DFT results

According to r2SCAN, a monoclinic B3O2F5(001) slab (P21) (another cut) has a surface formation energy of 0.07 J m-2.